Computed values

amorphous InGaZnO4 (quenching rate = 270 K/ps) with one O atom replaced by N, first shell of the O site before the defect is introduced: Ga at 1.82 Å, In at 2.14 and 2.32 Å
functional: HSE06 (relaxed in HSE06)
remark: a learned potential made the glass; not checked against measurements, and a related check on crystals missed; one site in one model
effective correlation energy U: -0.74 eV

Si_C defect near the polar-face SiO2/4H-SiC interface, SiO2 on C-face 4H-SiC(000-1), interface 2, 0.4 Å deep in the 4H-SiC, site with 4 Si neighbours
functional: HISS
remark: one site in one model; includes a wider rearrangement of the stack; the same calculation in HSE06 missed its lab check
effective correlation energy U (charge +1): 1.50 eV